Calculated properties

HgZn<sub>4</sub>S<sub>3</sub>Se<sub>2</sub> (space group #44), +2.4% biaxial (100) strain at constant perpendicular cell length by DFT-PBEsol => energy difference ΔE with respect to the unstrained lattice 11.28 meV atom⁻¹, average in-plane stress (tensile positive) 3.487 GPa
C<sub>8</sub>H<sub>6</sub>S<sub>2</sub> (space group #14), ε_[001] = -0.75%, uniaxial by PET-OMat-S+D3(BJ) (machine-learned potential) => energy difference ΔE with respect to the unstrained lattice -0.021 meV atom⁻¹, uniaxial stress (+ tensile, − compressive) 0.018 GPa